{"formula": "the reaction COOH* → CO2* + H* on Al-terminated θ-CuAl2(001)", "xc": "rev-vdW-DF2", "O-H distance in the transition state (breaking bond) [Å]": 1.33, "magnitude of the transition state's imaginary frequency (rigid slab) [cm-1]": 1462, "net Bader charge on the adsorbate in the transition state [e]": -1.64, "zero-point correction to the forward barrier [eV]": -0.19}
{"formula": "conversion of surface-bound Me-amd and H2O2 into surface-bound HMe-amd and OOH on iridium (111)", "case": "HMe-amd: N,N'-dimethylacetamidine, Me-amd: N,N'-dimethylacetamidinate", "xc": "rev-vdW-DF2", "O-H distance in the transition state (breaking bond) [Å]": 1.22, "N-H distance in the transition state (forming bond) [Å]": 1.29, "magnitude of the transition state's imaginary frequency (rigid slab) [cm-1]": 757, "net Bader charge on the adsorbate in the transition state [e]": -0.25, "zero-point correction to the forward barrier [eV]": -0.10}
{"formula": "COOH(ads) → CO2(ads) + H(ads) on Si-terminated CoSi2(111)", "xc": "rev-vdW-DF2", "O-H distance in the transition state (breaking bond) [Å]": 1.40, "magnitude of the transition state's imaginary frequency (rigid slab) [cm-1]": 1328, "net Bader charge on the adsorbate in the transition state [e]": -1.14, "zero-point correction to the forward barrier [eV]": -0.19}
{"formula": "the reaction H2O* → OH* + H* on Mo/N-terminated β-Mo2N(001)", "xc": "rev-vdW-DF2", "O-H distance in the transition state (breaking bond) [Å]": 1.34, "magnitude of the transition state's imaginary frequency (rigid slab) [cm-1]": 1344, "net Bader charge on the adsorbate in the transition state [e]": -0.48, "zero-point correction to the forward barrier [eV]": -0.22}
{"formula": "the reaction CH3OH* → CH3O* + H* on Rh(211)", "xc": "rev-vdW-DF2", "O-H distance in the transition state (breaking bond) [Å]": 1.38, "magnitude of the transition state's imaginary frequency (rigid slab) [cm-1]": 1212, "net Bader charge on the adsorbate in the transition state [e]": -0.24, "zero-point correction to the forward barrier [eV]": -0.23}
{"formula": "CH3CH(CH3)OH_ads → CH3CH(CH3)O_ads + H_ads on silicon-terminated TiSi2(111) with the C54 structure", "xc": "rev-vdW-DF2", "O-H distance in the transition state (breaking bond) [Å]": 1.31, "magnitude of the transition state's imaginary frequency (rigid slab) [cm-1]": 1307, "net Bader charge on the adsorbate in the transition state [e]": -0.55, "zero-point correction to the forward barrier [eV]": -0.18}
{"formula": "the reaction HCOOH* + O* → HCOO* + OH* on Ru(10-11)", "xc": "rev-vdW-DF2", "O-H distance in the transition state (breaking bond) [Å]": 1.18, "H-O distance in the transition state (forming bond) [Å]": 1.25, "magnitude of the transition state's imaginary frequency (rigid slab) [cm-1]": 612, "net Bader charge on the adsorbate in the transition state [e]": -1.00, "zero-point correction to the forward barrier [eV]": -0.10}
{"formula": "H2O(ads) → OH(ads) + H(ads) on RuAl(100) (Al termination, O precoverage 20.5 nm⁻²)", "case": "supercell area of 1.07 nm²", "xc": "rev-vdW-DF2", "remark": "the layer has a lower arrangement that the search missed; the barrier may be too high, as the path starts above the reactants' lowest state; the surface itself rearranges; the layer rearranges into a higher form than its reference, and a lower one may exist; may include a further rebuilding of the surface", "O-H distance in the transition state (breaking bond) [Å]": 1.22, "magnitude of the transition state's imaginary frequency (rigid slab) [cm-1]": 913, "net Bader charge on the adsorbate in the transition state [e]": -1.09, "zero-point correction to the forward barrier [eV]": -0.16}
{"formula": "step H2O* + F* → HF* + OH* on Mo(110) with a preadsorbed F coverage of 10.7 nm⁻²", "case": "supercell area of 1.12 nm²", "xc": "rev-vdW-DF2", "remark": "the layer has a lower arrangement that the search missed; the layer rearranges into a higher form than its reference, and a lower one may exist", "O-H distance in the transition state (breaking bond) [Å]": 2.68, "H-F distance in the transition state (forming bond) [Å]": 0.94, "magnitude of the transition state's imaginary frequency (rigid slab) [cm-1]": 78, "net Bader charge on the adsorbate in the transition state [e]": -0.56, "zero-point correction to the forward barrier [eV]": -0.10}
{"formula": "elementary step CHOH* + * → HCO* + H* on Ni(111)", "xc": "rev-vdW-DF2", "O-H distance in the transition state (breaking bond) [Å]": 1.38, "magnitude of the transition state's imaginary frequency (rigid slab) [cm-1]": 1316, "net Bader charge on the adsorbate in the transition state [e]": -0.33, "zero-point correction to the forward barrier [eV]": -0.19}
{"formula": "COH(ads) → CO(ads) + H(ads) on Al-terminated Al3Ta(110)", "xc": "rev-vdW-DF2", "O-H distance in the transition state (breaking bond) [Å]": 1.33, "magnitude of the transition state's imaginary frequency (rigid slab) [cm-1]": 1351, "net Bader charge on the adsorbate in the transition state [e]": -1.49, "zero-point correction to the forward barrier [eV]": -0.16}
{"formula": "elementary step H2O2* + * → OOH* + H* on Cu(111)", "xc": "rev-vdW-DF2", "remark": "a lower path, on which other bonds change too, may exist", "O-H distance in the transition state (breaking bond) [Å]": 1.53, "magnitude of the transition state's imaginary frequency (rigid slab) [cm-1]": 820, "net Bader charge on the adsorbate in the transition state [e]": -0.49, "zero-point correction to the forward barrier [eV]": -0.19}